DFT-PBEsol predicts that Al,Ta co-doped antipolar orthorhombic Pbca HfO$_2$ with 3.12% Al and 3.12% Ta on the cation sites (fully relaxed Hf$_{30}$AlTaO$_{64}$ supercell, one special quasi-random structure) (remark: not checked against measurements) has an energy above the polar orthorhombic phase (Pca2_1) of -12.2 meV per formula unit.

HSE06 on r²SCAN+rVV10 geometries predicts that ZrO$_2$ in the tetragonal P42/nmc structure with Bi replacing 18.8% of the cations, charge-balanced by vacancies on 4.69% of the O sites (fully relaxed Zr$_{26}$Bi$_6$O$_{61}$ supercell, one special quasi-random structure) (remark: the same calculation in r2SCAN+rVV10 missed its lab check; a more distorted form of the stress-free polar phase is lower) has an energy above the polar orthorhombic phase (Pca2_1) of -12.6 meV per formula unit.

r²SCAN+rVV10 predicts that monoclinic (P21/c) ZrO2 with C on 6.25% of the cation sites (stress-free, one quasi-random Zr30C2O64 cell) (remark: not checked against measurements) has an energy above the polar orthorhombic phase (Pca2_1) of -36.4 meV per formula unit.

DFT (LDA) gives orthorhombic Pbcn (non-polar) HfO$_2$ doped with Ta at a 12.5% cation-site fraction, charge balanced by cation vacancies at a 3.12% cation-site fraction (fully relaxed Hf$_{27}$Ta$_4$O$_{64}$ supercell, one special quasi-random structure) (remark: not checked against measurements) an energy above the polar orthorhombic phase (Pca2_1) of 97.6 meV per formula unit.

DFT-r2SCAN gives In,Nb co-doped antipolar orthorhombic Pbca HfO$_2$ with 12.5% In and 12.5% Nb on the cation sites (fully relaxed Hf$_{24}$In$_4$Nb$_4$O$_{64}$ supercell, one special quasi-random structure) (remark: not checked against measurements) an energy above the polar orthorhombic phase (Pca2_1) of -11.1 meV per formula unit.

DFT (LDA) gives antipolar orthorhombic Hf$_{0.5}$Zr$_{0.5}$O$_2$ (space group Pbca) with substitutional silicon at 3.12% of cation sites and charge-uncompensated vacancies at 1.56% of O sites (fully relaxed Zr$_{16}$Hf$_{15}$SiO$_{63}$ supercell, one special quasi-random structure) (remark: not checked against measurements) an energy above the polar orthorhombic phase (Pca2_1) of 2.6 meV per formula unit.

DFT (LDA) gives Hf$_{0.5}$Zr$_{0.5}$O$_2$ in the tetragonal P42/nmc structure with Ba replacing 3.12% of the cations, charge-balanced by vacancies on 1.56% of the O sites (fully relaxed Zr$_{16}$Hf$_{15}$BaO$_{63}$ supercell, one special quasi-random structure) (remark: the same calculation in r2SCAN+rVV10 missed its lab check; the tetragonal cell is distorted, and is tetragonal only on average) an energy above the polar orthorhombic phase (Pca2_1) of 21.7 meV per formula unit.

DFT (LDA) gives P21/c ZrO$_2$ co-doped with 3.12% La and 3.12% Al on the cation sublattice, charge-compensated by vacancies on 1.56% of O sites (fully relaxed Zr$_{30}$LaAlO$_{63}$ supercell, one special quasi-random structure) (remark: not checked against measurements) an energy above the polar orthorhombic phase (Pca2_1) of -22.3 meV per formula unit.

DFT (LDA) gives tetragonal (P42/nmc) Hf0.5Zr0.5O2 with Gd on 3.12% of the cation sites, Sc on 3.12% of the cation sites and compensating vacancies on 1.56% of the O sites (stress-free, one quasi-random Hf15Zr15GdScO63 cell) (remark: the same calculation in r2SCAN+rVV10 missed its lab check) an energy above the polar orthorhombic phase (Pca2_1) of 6.5 meV per formula unit.

DFT-PBEsol gives monoclinic (P21/c) ZrO2 with La on 12.5% of the cation sites and compensating vacancies on 3.12% of the O sites, with the dopants clustered on neighbouring sites (Zr$_{28}$La$_4$O$_{62}$ supercell, cell shape and volume relaxed to zero stress) (remark: not checked against measurements; the polar phase is strongly distorted; a more distorted form of the stress-free monoclinic phase is lower) an energy above the polar orthorhombic phase (Pca2_1) of -11.2 meV per formula unit.

r²SCAN+rVV10 gives antipolar orthorhombic (Pbca) HfO2 with La on 12.5% of the cation sites and Mo on 6.25% of the cation sites (stress-free, one quasi-random Hf26La4Mo2O64 cell) (remark: not checked against measurements) an energy above the polar orthorhombic phase (Pca2_1) of 0.4 meV per formula unit.

HSE06 on r²SCAN+rVV10 geometries gives monoclinic (P21/c) ZrO2 with Ge on 3.12% of the cation sites and uncompensated vacancies on 3.12% of the O sites (stress-free, one quasi-random Zr31GeO62 cell) (remark: not checked against measurements) an energy above the polar orthorhombic phase (Pca2_1) of -52.1 meV per formula unit.